Compound & Space group & Method & Density of states within about 0.2 eV of the Fermi level [states/eV per atom] & Shear modulus (Hill average) [GPa] & Young's modulus (Hill average) [GPa] & Poisson's ratio (Hill average) & Longitudinal speed of sound in a polycrystal [km/s] & Transverse speed of sound in a polycrystal [km/s] \\
\hline
Sc₃AsS₂ & Immm & HSEsol & 0.349 & 69.39 & 171.6 & 0.236 & 6.899 & 4.054 \\